Calculated properties

crystal, symmetry, case, theory, remark, work function [eV]
Ta5Te2, -, atomically thin sheet, optB88-vdW, -, 3.93
monoclinic Hf2Se3, P2_1/m, "(010) face, thickness t = 11.0 Å", DFT-PBEsol, -, 4.46
hexagonal CaNi2Ga, P6_3/mmc, "(10-10) face, thickness t = 10.6 Å", DFT (r2SCAN), -, 3.43
tetragonal La5AgIn4, P4/mmm, "(110) face, thickness t = 5.2 Å", r2SCAN+SOC, -, 2.74
trigonal CaMgPt2Al2, P-3m1, "(10-10) face, thickness t = 3.8 Å", DFT-PBEsol, doubtful, 4.38
OsTlOCl4, -, "substitutional N impurity at the O site in a sheet, 1 out of 4", MVS, -, 6.87
tetragonal CrIr4, I4/m, "(001) face, thickness t = 9.4 Å", MS1, -, 5.29
tetragonal BaPdSi3, I4mm, "(100) face, thickness t = 8.7 Å", HISS, -, 3.63